DFT results

Formula; Symmetry; Method; Result
perovskite GdScO3; -; TASK; maximum spin magnetic moment on a single atom 6.751 μB
rhombohedral YAuSe2; R-3m; DFT (PBEsol); total (electronic + ionic) dielectric constant 11